Computed values

PBE0 gives CsGeSbI6 [#149] (remark: without LO-TO splitting) a highest zone-center phonon frequency of 164 cm⁻¹.
SevenNet-0 (machine-learned potential) predicts that mercury cadmium selenide (Hg3Cd2Se5) [#160] has a formation energy of -0.4 eV per atom.
DFT (PBEsol) gives Nb4WMo [P-3m1] a bulk modulus of 218 GPa.
vdW-DF2 gives Rb2AsOF5 [I4mm] (-0.5% biaxial strain in the (110) plane) an energy relative to the unstrained cell of 0.195 meV/atom and a mean in-plane stress, positive in tension of -0.133 GPa.
DFT (PBEsol) gives MgCd2Hg2O5 [P1] (remark: doubtful: the cell and its end members may not have kept one structure) an energy of mixing from MgCd4O5 and MgHg4O5 in the I-4 structure of -2.684 meV/atom.
hybrid DFT (HSE06) predicts that strontium silver selenide (SrAg2Se2) [#164] has a computed band gap of 1.5 eV.
DFT (r2SCAN) predicts that Li2CuVS3Se [Cm] has a highest zone-centre vibration of the computed cell of 497.7 cm⁻¹ and an energy of mixing from Cu3VS3Se and Li3VS3Se in the R3m structure of -3.721 meV/atom.
r2SCAN+rVV10 predicts that Pb2SiGe3 [#156] has a formation energy of 0.3 eV per atom.
DFT (PBEsol) gives BaSr5SSe3Te2 [#8] (uniaxially strained by -0.8% along [100]) an energy relative to the unstrained cell of 0.526 meV/atom and a uniaxial stress, positive in tension of -0.662 GPa.
DFT (PBEsol) gives gadolinium rhodium hydride (GdRhH6) [#166] a mean electron effective mass of 2.12 electron masses.
DFT (PBEsol) gives silver antimonide (Ag2Sb) [#225] a volume of 22 Å³ per atom.
DFT (r2SCAN) gives LaGe2NbO8 [#82] a hole mass (harmonic mean over directions) of 1.425 m_e.